First-principles data

Formula & Symmetry & Method & N(E$_{F}$) [per eV per atom] \\
\hline
C14 ReBe$_{2}$ & - & r2SCAN & 0.33 \\
Zr$_{2}$Ta$_{3}$Ga$_{4}$ & #14 & r2SCAN & 0.49 \\